When a Si dangling bond back-bonded to two O atoms and one Si atom near the SiO2/Si0.75Ge0.25(110) interface (Si0.75Ge0.25 strained to Si) (1.4 Å into the amorphous SiO2 from interface 1, total charge 0, reaction: Si• + NH3 → Si-NH2 + H) is calculated with r2SCAN (remark: one path at one site in one model; the released atom ends up bonded, not free; an end point may not be fully relaxed; more than one step, with one saddle converged; not checked against measurements), the energy of the transition state relative to the neutral dangling bond alone and NH3 in the gas is 0.42 eV.
We ran RPBE on Si dangling bond back-bonded to two N and one O near the Si2N2O/Si(001) interface (3.4 Å into the amorphous Si2N2O from interface 2, total charge 0, reaction: Si• + NH3 → Si-NH2 + H) (remark: one path at one site in one model; the bonds that change differ from those named; the released atom ends up bonded, not free; not checked against measurements) and found that its energy of the transition state relative to the neutral dangling bond alone and NH3 in the gas is 2.62 eV.
We ran HSE06 on Si dangling bond back-bonded to two Si and one O near the SiO2/Si(001) interface (1.2 Å into the Si from interface 1, total charge 0, reaction: Si• + NH3 → Si-NH2 + H) (remark: one path at one site in one model; the released atom ends up bonded, not free; an end point may not be fully relaxed; more than one step, with one saddle converged; not checked against measurements) and found that its energy of the transition state relative to the neutral dangling bond alone and NH3 in the gas is 0.51 eV.